Au2IrHf (space group P4/mmm) by PET-OMAD-S (machine-learned potential) (remark: without LO-TO splitting) => top zone-centre optical mode 159 1/cm
BeO (space group Pm-3n) by DFT (LDA) => theoretical band gap 5.39 eV [expt.: BeO (wurtzite, P63mc): band gap 10.63 eV (77 K, direct)]
TaZrLuO6 (space group P42nm) by DFT (PBEsol) => low-frequency dielectric constant 33.6
Heusler AlRu2Ta (space group Fm-3m) by RPA@PBEsol (remark: doubtful: it includes the strain energy of another functional's geometry) => formation energy -0.76 eV atom⁻¹